DFT results

At the r2SCAN level, W substitution for Ti at the (131) TB of C54 TiSi$_2$ (on the Ti site 2.6 Å from the boundary plane, 1 solute atom per 0.73 nm², a < b < c setting) (remark: not checked against measurements) shows a segregation energy E$_{seg}$ (zero: solute substituting in bulk TiSi$_2$, negative: bound) of 0.32 eV.